DFT results

Compound  System  Theory  Fluorine–molybdenum bond length to the surface before the kick [Å]  Atoms-in-molecules (AIM) charge on the kicked F before the impulse [e]  pre-recoil average Bader net charge of the molybdenum atoms bonded to it [e]
initially adsorbate-free Mo(100) slab with F added at an areal density of 20.2 nm⁻²  recoil ejection of F from the surface, outermost F atom with 1 F-Mo bond to the surface, recoil along the outward surface normal, 0.79 nm² cell, 0 K  r2SCAN  1.86  -0.51  2.46